| Formula | Functional | Remark | Electron barrier [eV] | Hole barrier [eV] |
|---|---|---|---|---|
| cubic NbN (100)/monoclinic Ga<sub>2</sub>S<sub>3</sub> (010) interface | r2SCAN+rVV10 with HSE06 band edges | this method failed a lab check: a barrier's change between two metals on one substrate | 0.99 | 1.99 |